DFT results

crystal, symmetry, case, method, remark, total spin population on the H atoms [electrons], total spin population on the Hf atoms [electrons], total spin population on the O atoms [electrons], total spin population on the Ta atoms [electrons]
monoclinic HfO2, P21/c, "Ta on Hf's site next to interstitial H, charge +1, spin 1/2, about C1 symmetry", r2SCAN on HSE06 geometries, this charge is never the stable one, 0.02, 0.08, 0.25, 0.65